| formula | space group | functional | C44 [GPa] | ν (Hill average) | longitudinal wave velocity of the polycrystalline aggregate [km s⁻¹] | transverse acoustic velocity vT in polycrystalline form [km s⁻¹] | elastic Debye temperature θD [K] | experiment |
|---|---|---|---|---|---|---|---|---|
| silicon carbide (SiC) | P6̄m2 | PET-OMat-S (machine-learned potential) | 109.2 | 0.114 | 12.01 | 7.928 | 1158 | SiC (phase not stated): Poisson's ratio = 0.17 (dense ceramic), longitudinal speed of sound = 13.06 km/s (approximate), transverse speed of sound = 7640 m/s, or 7.64 km/s (ceramic, density 3.1 g/cm3, acoustic microscopy pulse echo), Debye temperature = 1200 K (298 K) |
| Sr₂HfSnO₆ | P4/m | MACE-MPA-0 (machine-learned potential) | 87.94 | 0.243 | 6.220 | 3.622 | 498.6 | - |